Crystal; Symmetry; Functional; Volume [Å³ per atom]
monoclinic B3GaN6Sc2; Cm; PET-MAD-S 1.6+D3(BJ) (machine-learned potential); 10.0